First-principles data

With r²SCAN, we obtain for the (110) surface of NaAlSe2 (Pna21) a surface energy of 0.5 J/m².